Calculated properties

compound  symmetry  case  measured  theory  remark  result
HgZnSe₂  P-4m2  Cl substituting for Se (Cl_Se), 1 in every 16 substituted  -  HSE06  -  theoretical largest gap near EF 0.811 eV; theoretical energy separation between the highest filled and lowest empty states 0.000 eV
alpha-silver gallium oxide  -  vanadium substituting for Ag, 1 in every 7 substituted  undoped AgGaO2 (α, delafossite, R-3m): band gap = 2.38 eV  PBEsol  -  theoretical largest gap near EF 0.494 eV; theoretical energy separation between the highest filled and lowest empty states 0.000 eV
Cu₂InAlS₂Se₂  C2  neutral Cu vacancy defect (Vac_Cu) (site 1 of 2), cell size N_atoms = 32  -  LDA  -  theoretical largest gap near EF 0.709 eV; theoretical energy separation between the highest filled and lowest empty states 0.000 eV
Cu₂SiTe₃  Fdd2  Sb substituting for Si (Sb_Si), 1 in every 4 substituted  -  r2SCAN  -  theoretical largest gap near EF 0.314 eV; theoretical energy separation between the highest filled and lowest empty states 0.000 eV
MgSn₂O₃  Pmmn  neutral Mg antisite on the Sn site (Mg_Sn), cell size N_atoms = 24  -  sX-LDA  -  theoretical largest gap near EF 1.612 eV; theoretical energy separation between the highest filled and lowest empty states 1.612 eV
In₃Ga₄PAs₆  Cm  Ge substituting for As (Ge_As) (site 5 of 6), 5.56% Ge doping  -  HSE06  -  theoretical largest gap near EF 0.470 eV; theoretical energy separation between the highest filled and lowest empty states 0.000 eV
Na2ZrGe2SO6  P1  close pair  -  DSH  -  theoretical largest gap near EF 6.127 eV; theoretical energy separation between the highest filled and lowest empty states 6.127 eV
HfPt₃S₃Se₅  Cm  neutral Se vacancy defect (Vac_Se) (site 2 of 5), cell size N_atoms = 24  -  r²SCAN+D3(BJ)  -  theoretical largest gap near EF 0.447 eV; theoretical energy separation between the highest filled and lowest empty states 0.000 eV
Ca₇Mg₂SN₅  P1  large pair separation  -  MS1  -  theoretical largest gap near EF 0.951 eV; theoretical energy separation between the highest filled and lowest empty states 0.658 eV
BeAg₂GeO₄  I-4  -  -  r²SCAN+D3(BJ)  -  theoretical largest gap near EF 0.977 eV; theoretical energy separation between the highest filled and lowest empty states 0.977 eV
HfSnS₂Se₂  C2/m  -  -  r²SCANh  -  theoretical largest gap near EF 1.496 eV; theoretical energy separation between the highest filled and lowest empty states 1.496 eV
thortveitite-type In2Ge2O7  C2/m  Cr substituting for Ge, 1 in 8  undoped In2Ge2O7 (C2/m): band gap = 4.43 eV  HSE06  doubtful  theoretical largest gap near EF 2.945 eV